DFT results

crystal, space group, theory, result
Ta2Co3Au2, R-3m, r2SCAN meta-GGA, unit-cell parameter a 4.225 Å; unit-cell parameter c 20.07 Å; volumetric mass density 14.97 g/cm^3; ⟨d_NN⟩ 2.501 Å; smallest interatomic separation 2.417 Å
ScHfCu, I4mm, r2SCAN meta-GGA, unit-cell parameter a 3.174 Å; unit-cell parameter c 11.29 Å